compound	symmetry	method	remark	result
Y2Te2S	R-3m	the study of doping limits (r2SCAN+rVV10, against HSE06's band edges)	-	p-type doping limit above the valence-band top 0.47 eV; n-type doping limit below the conduction-band bottom -0.76 eV
RbPa2P3	P-3m1	r²SCAN	the magnetic order is undecided	magnetic moment 0.04 μB/atom
Hf2Ti6WN9	R3m	r²SCAN	-	shear modulus 159 GPa; Young's modulus 402 GPa
Y2MgHfTe6	P-31m	r2SCAN+rVV10	-	shear modulus 20 GPa; Young's modulus 49 GPa